{"compound": "Na3As (sodium arsenide)", "space_group": "P6_3/mmc, hexagonal", "system": "point defect S_As, in the growth regime where the defect forms most readily", "method": "r²SCAN with HSE06 band edges", "remark": "further charges may be stable", "defect formation energy at mid-gap [eV]": -0.16}
{"compound": "1T-HfS2", "space_group": "P-3m1", "system": "V on Hf's site", "method": "HSE06", "PL FWHM (300 K, electron capture, initial charge 0) [eV]": 0.40}